Compound; Case; Method; Remark; Result
amorphous SiO2 with 4.1 OH per 100 Å² of surface; "reaction O-H* + HfCl4 → O-HfCl3* + HCl at a full inhibitor layer of CF3COOH (bound by CF3COOH + OH* → C2O2F3* + H2O; 3.4 per nm²), less one molecule per cell,, 1.45 nm² surface unit cell, gas-phase pressure of 10 Pa"; transition-state theory on ωB97M-V//r2SCAN+rVV10; "not checked against measurements; one patch of a glass that a learned potential made; the slab has a lower form; with estimated vibrations"; "log10 of net reaction events per site per second at 150 °C, disregarding competing reactions 3.7; log10 of net reaction events per site per second at 250 °C, disregarding competing reactions 3.0; log10 of net reaction events per site per second at 350 °C, disregarding competing reactions 2.4"
Cr(CO)6 on (2×1) Si0.5Ge0.5(100) with the dimer dangling bonds saturated by hydrogen, one H per dimer atom; non-dissociative adsorption, θ = 0.82 nm⁻²; ωB97M-V//r2SCAN+rVV10; "not checked against measurements; one random arrangement of the alloy"; energy of adsorption, negative when adsorption is favorable -0.50 eV
an O vacancy holding two H in amorphous InGaZnO4 (cooled at 270 K/ps); mean over sites; HSE06 + transition-state theory with r2SCAN prefactors; "a learned potential made the glass; not checked against measurements"; "log10 hop frequency per second over the lowest barrier taking two H bonded to metals to one H bonded to a metal plus a hydroxyl, charge 0, 100 °C -3.2; log10 hop frequency per second over the lowest barrier taking two H bonded to metals to one H bonded to a metal plus a hydroxyl, charge 0, 250 °C 1.5; log10 hop frequency per second over the lowest barrier taking two H bonded to metals to one H bonded to a metal plus a hydroxyl, charge 0, 400 °C 4.2"
bare Mo(110); "reaction Ru(tmm)(CO)3 → C7H5O3Ru* + H* (by C-H scission; Ru(tmm)(CO)3 = tricarbonyl(trimethylenemethane)ruthenium) at a full inhibitor layer of butanal (bound by butanal → C4H7O* + ½ H2; 5.9 per nm²), less one molecule per cell,, 1.54 nm² cell"; r2SCAN+rVV10; "an unconfirmed saddle; the inhibitors move aside, over an unknown barrier"; "reacting C···H separation at the transition state 1.61 Å; reacting H···Mo separation at the transition state 1.78 Å; reacting C···Mo separation at the transition state 2.20 Å"
isolated neutral K–Ge atom pair; classical trajectories on the repulsive branch of the lowest potential curve found, at the stated c.m. energy; scalar-relativistic Hartree-Fock; not checked against measurements; "diffusion cross-section Q⁽¹⁾ at E = 100 eV 3.92 Å²; diffusion cross-section Q⁽¹⁾ at E = 300 eV 2.21 Å²; diffusion cross-section Q⁽¹⁾ at E = 1000 eV 1.08 Å²; diffusion cross-section Q⁽¹⁾ at E = 3000 eV 0.531 Å²"
gas-phase electron-impact dissociative ionization MoO2Cl2(OH2) + e⁻ → Cl⁺ + MoO2Cl(OH2) + 2e⁻; -; B2GP-PLYP-D3(BJ)//ωB97X-D3(BJ); not checked against measurements; thermochemical onset at 0 K 16.66 eV
Al(C2H5)2Cp adsorbed on Al/Ni-terminated NiAl(110); -; r2SCAN+rVV10//rev-vdW-DF2; "the same calculation in rev-vdW-DF2 missed its lab check; some starts fell apart, so it may be short-lived"; "formation energy (against Al(C2H5)2Cp(g)) -1.72 eV; ΔE_f (vs. Al(s), CH4(g), H2(g)) 7.95 eV"
the aqueous cleavage of the Si-O bond of Si(OH)3-OSiH3 (a cluster model of SiO2) by HF2⁻; 2 further explicit waters, etchant at 1 mol/L, associative path; LC-ωPBE-D3(BJ)/SMD//B3LYP-D4; this method missed its lab check; "effective activation Gibbs energy at 25 °C (maximum rise above the lowest preceding minimum, reactants included) 49.1 kJ/mol; per-bond log10 TST rate (rate in s⁻¹) for 1 M etchant at T = 25 °C 4.2"
H-terminated Si(111) with one H per top-layer Si atom; "etch step (*Si)SiF3 + HF(g) + H2O(g) → *SiH + H2O(g) + SiF4(g) (HF breaking the last Si-Si back bond, with H2O as the proton's relay; once the site has reacted with 2 HF), surface unit cell of 1.15 nm²"; HSE06-D3(BJ)//r2SCAN+rVV10 with a CCSD(T) cluster correction; not checked against measurements; "E_coads of both molecules before reaction (negative if bound) -0.67 eV; E(adsorbed products) − E(separated reactants) -1.47 eV"
In-Ga-Zn oxide (amorphous, 10:1:1 metal atomic ratio); "O atom (bonded to 3 In and 1 Zn; 1.89 Å from the defect) at interstitial H (charge -1; as a hydroxyl; nearest metals Zn at 2.3 Å, Ga at 2.4 Å, In at 2.6 Å, In at 2.6 Å and In at 2.9 Å)"; HSE06 on r2SCAN geometries; "such values missed their lab check; a learned potential made the glass; it may ionize in a larger cell; metals trap two of the electrons, and in HSE06 such forms are almost never as stable as charge +1; includes a lasting rearrangement of the glass"; ¹⁷O quadrupole coupling C_Q (eQV_zz/h) 1.67 MHz
gas-phase dissociative electron attachment e⁻ + Sn(tBu)(NMe2) → Sn(tBu) + NMe2⁻; -; PBE0-D3(BJ)//ωB97X-D3(BJ); not checked against measurements; thermochemical onset at 0 K 2.14 eV
180° (100) domain wall of tetragonal PbTi0.583Zr0.417O3; one random 180-site configuration; LDA on r2SCAN+rVV10 geometries; not checked against measurements; DW energy 134 mJ/m²